{"compound": "c-BN", "system": "B-site Co (Co_B), charge state -1, total spin 3/2, approximate point group Td (-43m)", "method": "PBEsol on HSE06 geometries", "net spin on all the B atoms [electrons]": 0.18, "net spin on all the Co atoms [electrons]": 2.08, "net spin on all the N atoms [electrons]": 0.73}
{"compound": "4H-SiC", "system": "defect pair of Si-site B and C-site F (B_Si–F_C), polytype: 4H, defect charge: +1, total spin: 1/2, Si site: hexagonal, C site: quasi-cubic, approx. defect point group: C1", "method": "PBEsol on HSE06 geometries", "remark": "this charge is never the stable one", "net spin on all the B atoms [electrons]": 0.06, "net spin on all the C atoms [electrons]": 0.22, "net spin on all the F atoms [electrons]": 0.10, "net spin on all the Si atoms [electrons]": 0.62}
{"compound": "wurtzite GaN", "system": "defect pair of Ga-site B and Ga-site Mn (B_Ga–Mn_Ga), defect charge +1, electron spin 3/2, point symmetry ~C1", "method": "r²SCAN on HSE06 geometries", "net spin on all the B atoms [electrons]": 0.02, "net spin on all the Ga atoms [electrons]": 0.10, "net spin on all the Mn atoms [electrons]": 2.93, "net spin on all the N atoms [electrons]": -0.05}